{"compound": "C₁₆H₇CuN₉", "space_group": "P1̄, triclinic", "method": "r2SCAN+rVV10", "closest N–H contact distance [Å]": 1.03, "closest C–H contact distance [Å]": 1.08, "closest C–N contact distance [Å]": 1.16, "shortest C–C distance [Å]": 1.37, "closest Cu–N contact distance [Å]": 1.95}
{"compound": "Ba₃MgNp₂O₉", "space_group": "C2, monoclinic", "method": "r2SCAN+U", "closest Np–O contact distance [Å]": 2.05, "closest Mg–O contact distance [Å]": 2.10, "closest Ba–O contact distance [Å]": 2.86}
{"compound": "FrFe₂Cl₆", "space_group": "C2, monoclinic", "method": "r2SCAN+U+rVV10", "closest Fe–Cl contact distance [Å]": 2.17, "closest Fr–Cl contact distance [Å]": 3.47}
{"compound": "Ni2ZrAl", "space_group": "Fm-3m", "method": "r²SCAN", "closest Ni–Al contact distance [Å]": 2.63, "closest Ni–Zr contact distance [Å]": 2.63}
{"compound": "EuRuCdH₆", "space_group": "F4̄3m, cubic", "method": "r²SCAN", "closest Ru–H contact distance [Å]": 1.70, "closest Cd–H contact distance [Å]": 2.52, "closest Eu–H contact distance [Å]": 2.52}
{"compound": "Nb-1212 (Sr₂GdCu₂NbO₈)", "space_group": "I4/mcm, tetragonal", "method": "r2SCAN+U", "closest Cu–O contact distance [Å]": 1.94, "closest Nb–O contact distance [Å]": 1.95, "closest Gd–O contact distance [Å]": 2.39, "closest Sr–O contact distance [Å]": 2.73}
{"compound": "Mg6Pt2Ga", "space_group": "Immm", "method": "r²SCAN", "closest Pt–Ga contact distance [Å]": 2.47, "closest Mg–Pt contact distance [Å]": 2.62, "closest Mg–Ga contact distance [Å]": 2.99}
{"compound": "C6H8ClN3O2", "space_group": "P21/c", "method": "r2SCAN+rVV10", "closest C–H contact distance [Å]": 1.08, "closest O–N contact distance [Å]": 1.24, "closest C–N contact distance [Å]": 1.34, "closest C–Cl contact distance [Å]": 1.81}
{"compound": "LaBi₂TaO₇", "space_group": "Imma, orthorhombic", "method": "r²SCAN", "closest Ta–O contact distance [Å]": 1.97, "closest Bi–O contact distance [Å]": 2.32, "closest La–O contact distance [Å]": 2.34}
{"compound": "CuGa₂AsTe₂", "space_group": "I4̄m2, tetragonal", "method": "r2SCAN+rVV10", "closest Ga–As contact distance [Å]": 2.48, "closest Cu–Te contact distance [Å]": 2.53}
{"compound": "PbWO4-III", "space_group": "P21/c", "method": "r²SCAN", "closest W–O contact distance [Å]": 1.75, "closest Pb–O contact distance [Å]": 2.38}
{"compound": "TiNbFe₂", "space_group": "P4/mmm, tetragonal", "method": "r²SCAN", "closest Nb–Fe contact distance [Å]": 2.64, "closest Ti–Fe contact distance [Å]": 2.64}
{"compound": "Sc₄Pt₂AgZn", "space_group": "R3̄m, rhombohedral", "method": "r²SCAN", "closest Sc–Pt contact distance [Å]": 2.83, "closest Sc–Zn contact distance [Å]": 2.85, "closest Sc–Ag contact distance [Å]": 2.88}
{"compound": "C₃₀H₃₀CoN₄O₁₀", "space_group": "P1̄, triclinic", "method": "r2SCAN+rVV10", "closest N–H contact distance [Å]": 1.03, "closest H–C contact distance [Å]": 1.08, "closest N–O contact distance [Å]": 1.24, "closest C–O contact distance [Å]": 1.30, "shortest C–C distance [Å]": 1.37, "closest Co–O contact distance [Å]": 2.01}
{"compound": "MnCoPt6", "space_group": "P4/mmm", "method": "r²SCAN", "closest Co–Pt contact distance [Å]": 2.73, "shortest Pt–Pt distance [Å]": 2.73, "closest Mn–Pt contact distance [Å]": 2.75}
{"compound": "InPuO₄(OH)₂", "space_group": "P1̄, triclinic", "method": "r2SCAN+U", "closest O–H contact distance [Å]": 0.97, "closest Pu–O contact distance [Å]": 1.88, "closest In–O contact distance [Å]": 2.08}
{"compound": "Zn₂NiSbO₆", "space_group": "P2₁/m, monoclinic", "method": "r2SCAN+U", "closest Ni–O contact distance [Å]": 1.89, "closest Sb–O contact distance [Å]": 1.94, "closest Zn–O contact distance [Å]": 1.97}
{"compound": "V₄CrGa₄", "space_group": "I4/mmm, tetragonal", "method": "r²SCAN", "shortest V–V distance [Å]": 2.59, "shortest Ga–Ga distance [Å]": 2.61, "closest Cr–Ga contact distance [Å]": 2.65}
{"compound": "ScZr₅", "space_group": "Amm2, orthorhombic", "method": "r²SCAN", "closest Sc–Zr contact distance [Å]": 3.17, "shortest Zr–Zr distance [Å]": 3.17}
{"compound": "YbPdTl", "space_group": "P6̄2m, hexagonal", "method": "r²SCAN", "closest Pd–Tl contact distance [Å]": 2.83, "closest Yb–Pd contact distance [Å]": 3.06}
{"compound": "La₅Y₅Sc₂", "space_group": "C2/m, monoclinic", "method": "r²SCAN", "closest La–Y contact distance [Å]": 3.50, "closest Y–Sc contact distance [Å]": 3.50, "shortest La–La distance [Å]": 3.54}
{"compound": "MgCr₂S₄", "space_group": "P3̄m1, trigonal", "method": "r2SCAN+rVV10", "closest Cr–S contact distance [Å]": 2.35, "closest Mg–S contact distance [Å]": 2.55}
{"compound": "Sc₂Mg₂AgAu₂Zn", "space_group": "P4̄m2, tetragonal", "method": "r²SCAN", "closest Sc–Au contact distance [Å]": 2.85, "closest Sc–Zn contact distance [Å]": 2.85, "closest Mg–Ag contact distance [Å]": 2.87, "closest Mg–Au contact distance [Å]": 2.87}
{"compound": "C₄H₁₃N₃NiO₆V₂", "space_group": "P1̄, triclinic", "method": "r2SCAN+rVV10", "closest N–H contact distance [Å]": 1.02, "closest H–C contact distance [Å]": 1.09, "closest V–O contact distance [Å]": 1.62, "closest Ni–O contact distance [Å]": 2.02}